DFT results

[DFT-LDA] hexagonal NbZr3Hf2N6 (#189): energy of formation = -2.04 eV/atom
[r2SCAN+SOC] hexagonal RuNbZrC (#187): energy of formation = -0.49 eV/atom
[DFT-LDA] trigonal ordered PbSi0.5Ge0.5C (#156): energy of formation = 0.80 eV/atom
[DFT (PBEsol)] cubic GaIrV6 (#200): energy of formation = -0.38 eV/atom